Calculated properties

cubic Laves phase YCo2 [Fd-3m]
functional: r²SCAN
largest atomic moment: 1.47 μB
magnetisation: 0.50 T
size of the spin polarisation at Fermi level: 75 %
lead of parallel spins over the best other order: 35 meV per magnetic atom
measured: YCo2 (amorphous): saturation moment per atom 1.07 μB (per Co atom, extrapolated to 0 K)

Ni6SnTe2 [I-4m2]
functional: r²SCAN
remark: the magnetic order is undecided
largest atomic moment: 0.07 μB
magnetisation: 0.02 T
size of the spin polarisation at Fermi level: 1 %
lead of parallel spins over the best other order: 0.0 meV per magnetic atom

CaRh [Cmcm]
functional: r²SCAN
remark: the magnetic order is undecided
largest atomic moment: 0.29 μB
magnetisation: 0.00 T
size of the spin polarisation at Fermi level: 0.00 %
lead of parallel spins over the best other order: -4 meV per magnetic atom

BaLaMgRuO6 [R3]
functional: r2SCAN+rVV10
largest atomic moment: 1.52 μB
magnetisation: 0.00 T
lead of parallel spins over the best other order: -34 meV per magnetic atom

gamma-ferric oxyhydroxide [Cmcm]
functional: r2SCAN+U+rVV10
largest atomic moment: 3.96 μB
magnetisation: 0.00 T
lead of parallel spins over the best other order: -110.5 meV per magnetic atom
measured: FeO2H (goethite, Pnma): ordered moment 3.8 μB (for Fe); FeO2H (α, goethite, Pnma): saturation magnetisation 0.0025 T (298 K, approximate, weak ferromagnetism of antiferromagnet)

VP4 [C2/c]
functional: r²SCAN
largest atomic moment: 1.62 μB
magnetisation: 0.00 T
lead of parallel spins over the best other order: -145 meV per magnetic atom

AlCo$_{2}$Ga [Fm$\bar{3}$m]
functional: r²SCAN
largest atomic moment: 0.69 μB
magnetisation: 0.00 T
size of the spin polarisation at Fermi level: 0.00 %
lead of parallel spins over the best other order: -33 meV per magnetic atom

Al$_{3}$Fe$_{4}$Ga [Pmmm]
functional: r²SCAN
largest atomic moment: 2.51 μB
magnetisation: 0.00 T
size of the spin polarisation at Fermi level: 0.00 %

GeLi$_{2}$O$_{5}$V [P4/nmm]
functional: r²SCAN
remark: the magnetic order is undecided
largest atomic moment: 0.70 μB
magnetisation: 0.00 T
lead of parallel spins over the best other order: 0.0 meV per magnetic atom

LiCdFeF6 [P-31c]
functional: r2SCANh
largest atomic moment: 4.09 μB
magnetisation: 0.00 T
lead of parallel spins over the best other order: -1 meV per magnetic atom

CoCs$_{2}$F$_{5}$ [P4/mmm]
functional: HSE
largest atomic moment: 3.18 μB
magnetisation: 0.00 T
lead of parallel spins over the best other order: -29 meV per magnetic atom

Ba3Sc2O7 [I4/mmm]
functional: r²SCAN
remark: the magnetic order is undecided
largest atomic moment: 0.38 μB
magnetisation: 0.12 T
size of the spin polarisation at Fermi level: 100 %
lead of parallel spins over the best other order: 3 meV per magnetic atom

Ti2V4O9 [P-3c1]
functional: HSE
largest atomic moment: 1.93 μB
magnetisation: 0.00 T
lead of parallel spins over the best other order: -102 meV per magnetic atom

Fe$_{3}$Sc$_{2}$Si [P6$_{3}$/mmc]
functional: r²SCAN
largest atomic moment: 2.37 μB
magnetisation: 0.00 T
size of the spin polarisation at Fermi level: 0.00 %
lead of parallel spins over the best other order: -53 meV per magnetic atom

CrUO$_{4}$ (chromium uranate) [Pbcn]
functional: r2SCAN+U
largest atomic moment: 2.39 μB
magnetisation: 0.64 T
lead of parallel spins over the best other order: 4 meV per magnetic atom

Ga$_{3}$La$_{2}$Zn [Fmmm]
functional: r²SCAN
largest atomic moment: 0.06 μB
magnetisation: 0.03 T
size of the spin polarisation at Fermi level: 3 %